- LaScGaAl (space group No. 216): r2SCAN absorption of a small sphere in water (400 to 700 nm) 13 μm²/μm³, absorption of a small sphere in water (700 to 1350 nm) 3.4 μm²/μm³
- Na2Pd3Si (space group No. 166): r2SCAN absorption of a small sphere in water (400 to 700 nm) 21 μm²/μm³, absorption of a small sphere in water (700 to 1350 nm) 9.0 μm²/μm³
- Zr3InN (space group Cmcm): r2SCAN absorption of a small sphere in water (400 to 700 nm) 15 μm²/μm³, absorption of a small sphere in water (700 to 1350 nm) 5.5 μm²/μm³
- Ca2Pd2Al (space group No. 71): r2SCAN absorption of a small sphere in water (400 to 700 nm) 35 μm²/μm³, absorption of a small sphere in water (700 to 1350 nm) 6.4 μm²/μm³
- Sr5Au5Zn2 (space group No. 12): r2SCAN absorption of a small sphere in water (400 to 700 nm) 33 μm²/μm³, absorption of a small sphere in water (700 to 1350 nm) 6.5 μm²/μm³
- RhZn3 (space group No. 59): r2SCAN absorption of a small sphere in water (400 to 700 nm) 20 μm²/μm³, absorption of a small sphere in water (700 to 1350 nm) 5.8 μm²/μm³
- TiRhP (space group No. 62): r2SCAN absorption of a small sphere in water (400 to 700 nm) 12 μm²/μm³, absorption of a small sphere in water (700 to 1350 nm) 3.1 μm²/μm³
- Sr3Pd4In4 (space group No. 71): r2SCAN absorption of a small sphere in water (400 to 700 nm) 24 μm²/μm³, absorption of a small sphere in water (700 to 1350 nm) 5.3 μm²/μm³
- Zr3Rh2In3 (space group P-62m): r2SCAN absorption of a small sphere in water (400 to 700 nm) 14 μm²/μm³, absorption of a small sphere in water (700 to 1350 nm) 4.1 μm²/μm³
- LaCo3Ge2 (space group No. 194): r2SCAN absorption of a small sphere in water (400 to 700 nm) 19 μm²/μm³, absorption of a small sphere in water (700 to 1350 nm) 5.5 μm²/μm³
- Mg2In5Bi5 (space group No. 12): r2SCAN+rVV10 absorption of a small sphere in water (400 to 700 nm) 10 μm²/μm³, absorption of a small sphere in water (700 to 1350 nm) 3.0 μm²/μm³
- Ba3Zn3Si2 (space group No. 63): r2SCAN absorption of a small sphere in water (400 to 700 nm) 20 μm²/μm³, absorption of a small sphere in water (700 to 1350 nm) 6.1 μm²/μm³
- BaCaMgSn2 (space group I-4m2): r2SCAN absorption of a small sphere in water (400 to 700 nm) 13 μm²/μm³, absorption of a small sphere in water (700 to 1350 nm) 4.3 μm²/μm³
- MnNiPd2 (space group No. 123): r2SCAN absorption of a small sphere in water (400 to 700 nm) 14 μm²/μm³, absorption of a small sphere in water (700 to 1350 nm) 5.9 μm²/μm³
- Mg3Ag4 (space group No. 139): r2SCAN absorption of a small sphere in water (400 to 700 nm) 19 μm²/μm³, absorption of a small sphere in water (700 to 1350 nm) 1.5 μm²/μm³
- Dy2Al (space group No. 62): r2SCAN absorption of a small sphere in water (400 to 700 nm) 17 μm²/μm³, absorption of a small sphere in water (700 to 1350 nm) 5.3 μm²/μm³